Calculated properties

## Nb6Co2BiSb in Pm
DFT (LDA) results
remark: doubtful: it includes the strain energy of another functional's geometry
formation energy referenced to the P21/m phases of Nb3CoBi and Nb3CoSb: 2.357 meV/atom